Within DFT (PBEsol), orthorhombic HfZr$_{2}$Ru$_{3}$Fe$_{3}$Si$_{3}$ (space group Imm2, orthorhombic) is found to have a transverse speed of sound in a polycrystal of 3.373 km/s and an elastic Debye temperature of 470.1 K.
In the lab, MnAu2 (tetragonal, I4/mmm) shows an ordered moment of 3.04 μB (for Mn, 290 K). orthorhombic intermetallic MnAu$_{2}$ (space group Immm, orthorhombic) was studied in HSE06 hybrid DFT, where its density of states within about 0.2 eV of the Fermi level equals 0.304 states/eV per atom, its spin polarisation near the Fermi level equals -23.15 % and its largest spin moment on one atom equals 4.440 μB.
Within DFT (PBEsol), TiAl3-type Pd$_{3}$In (space group I4/mmm, tetragonal) (+2.25% strain along the [110] axis, no transverse cell relaxation) is found to have a density of states within about 0.2 eV of the Fermi level of 0.430 states/eV per atom, a mean Fermi velocity of 6.108 10⁵ m/s, an energy relative to the unstrained cell of 5.414 meV/atom and a uniaxial stress, positive in tension of 4.776 GPa.
Within DFT-LDA, hexagonal GeSi$_{3}$ (space group P$\bar{6}$m2, hexagonal) ((0001) in-plane biaxial strain of -3%) is found to have a volume of 19.3 Å³/atom.
V3Mo2Pd (space group P4/mmm) was studied in BLYP (remark: doubtful: it includes the strain energy of another functional's geometry), where its energy of formation equals -0.09 eV/atom.
RbTaSI4 (space group C2) was studied in r2SCAN meta-GGA, where its mean electronic relative permittivity equals 4.802 and its long-wavelength refractive index (mean over directions) equals 2.191.
Al6N5As (space group P31m) was studied in HSE06 hybrid DFT, where its mean electron mass equals 0.28 m_e.
tetragonal intermetallic Ta$_{3}$NbW$_{4}$ (space group P4/mmm, tetragonal) was studied in PET-OMAD-S (machine-learned potential), where its energy of formation equals -0.06 eV/atom.